Computed values

crystal	case	functional	remark	initial-state ΔBE(O 1s) vs. the O mean in the defect-free film [eV]	ΔE$_B$(O 1s, initial state) with respect to the same site in the defect-free cell [eV]
amorphous InGaZnO4 of low density (5.53 g/cm³)	O atom (bonded to 2 In and 1 Ga; 2.75 Å from the defect) at interstitial H (charge +1; as a hydroxyl; nearest metals Zn at 2.4 Å, In at 2.6 Å, In at 2.7 Å, Ga at 2.9 Å and In at 3.4 Å)	r²SCAN	not checked against measurements; a learned potential made the glass; includes a lasting rearrangement of the glass; without the cell's charged background, about 0.2 eV higher per unit of positive charge; with the core hole its sign may differ	0.28	0.01